First-principles data

interstitial H in amorphous In2O3 (in cells of 150 atoms), charge -1, hydroxyl O bonded to In at 2.21, 2.29 and 2.30 Å, next O at 1.89 Å from H
functional: DFT (r2SCAN)
remark: a learned potential made the glass; this method's wavenumbers just missed their lab check
harmonic O-H stretch wavenumber: 3332 cm-1
O-H bond length: 0.986 Å
Bader charge of H: 0.60 e

H interstitial in amorphous In-Sn-O (In:Sn = 5:1), charge state q = -1, hydroxyl with r(O–Sn) = 2.10 Å, r(O–In) = 2.22, 2.49 Å and r(H···O) = 1.69 Å to the next O
functional: DFT (r2SCAN)
remark: a learned potential made the glass; this method's wavenumbers just missed their lab check
harmonic O-H stretch wavenumber: 3044 cm-1
O-H bond length: 0.999 Å
Bader charge of H: 0.63 e